Simulation summary

[r2SCAN] La₂ScRh₃Ge₄ (No. 115): intraband plasma frequency = 3.95 eV, rms band velocity at the Fermi level = 4.66 ×10⁵ m/s, ρ0 × λ = 15.6 ×10⁻¹⁶ Ω m², lowest free-carrier plasma energy = 2.08 eV, largest principal plasma frequency = 4.60 eV, ρ0λ along the best axis = 11.8 ×10⁻¹⁶ Ω m²